Calculated properties

VCr2 (001) surface (I4/mmm, tetragonal), 12.9 Å slab by GGA-PBEsol → work function 3.79 eV
Ba5SnS6 (C2/m, monoclinic), neutral Ar_i, pure-element reservoirs, 36-atom supercell by AM05 (remark: doubtful: it includes the strain energy of another functional's geometry) → formation energy 2.33 eV
Mo3Ru5 (P-6m2), (11-20) surface, 6.8 Å film by HISS → density of states within about 0.2 eV of the Fermi level 0.672 states/eV per atom
MnGa2S3Te (P1, triclinic), Ti_Ga (site 1 of 2), site fraction 1/10 by r²SCAN → lattice constant a 5.548 Å, lattice constant b 5.740 Å, lattice constant c 6.550 Å, mean distance from the doped site to its 4 nearest neighbours 2.432 Å, change in volume per atom 0.705 %
YAG (yttrium aluminum garnet), Sc_Y, site fraction 1/12 by r2SCAN+rVV10 → calculated widest gap near the Fermi level 4.836 eV, calculated gap between filled and empty levels 4.836 eV [expt.: undoped Y3Al5O12 (garnet, Ia-3d): band gap = 6.6 eV]
In4GaTe3Se2 (11-20) surface (R-3m, rhombohedral), 6.3 Å slab by HSE → work function 4.59 eV
tantalum phosphide (I41md, tetragonal), Mn_Ta, site fraction 1/18 by r²SCAN → lattice constant a 3.319 Å, lattice constant c 11.41 Å, mean distance from the doped site to its 6 nearest neighbours 2.524 Å, change in volume per atom -0.320 %
Ga3Al5As4Sb4 (R3m, rhombohedral), Bi_Sb (site 4 of 4), site fraction 1/12 by HISS → calculated widest gap near the Fermi level 0.810 eV, calculated gap between filled and empty levels 0.810 eV
Bi2Ge3O9 (P63/m, hexagonal), W_Ge, site fraction 1/6 by HSE (remark: doubtful: it includes the strain energy of another functional's geometry) → substitution energy 1.53 eV
TaNb4VN6 (R3), neutral Ta vacancy, 48-atom cell, from the pure elements by BEEF-vdW (remark: doubtful: it includes the strain energy of another functional's geometry) → formation energy 2.11 eV
Si2As2O (Cmc21) by r²SCAN → onset of strong absorption (10 per μm) 2.726 eV, reflectance at 589 nm 28.40 %, refractive index at 589 nm 3.275, extinction coefficient at 589 nm 0.138, refractive index at 193 nm 1.733, extinction coefficient at 193 nm 2.194
IrCo2Al4 (0001) surface (R-3m, rhombohedral), 6.5 Å slab by TM (remark: doubtful: it includes the strain energy of another functional's geometry) → surface energy 2.13 J/m2
Ta3VO10 (P1, triclinic) by r²SCAN → volume 11.6 Å³/atom
Rh2ZnSn4 (R-3m), Ga substituting for Zn, 1 in 4 by HSEsol → density of states within about 0.4 eV of the Fermi level 0.321 states/eV per atom
Hf2IrAl3 (R-3m, rhombohedral), neutral Hf_Ir, pure-element reservoirs, 24-atom supercell by optB88-vdW (remark: doubtful: it includes the strain energy of another functional's geometry) → formation energy 2.96 eV
InAl8 (001) surface (I4/mmm, tetragonal), 6.0 Å slab by TASK (remark: doubtful) → density of states within about 0.2 eV of the Fermi level 0.406 states/eV per atom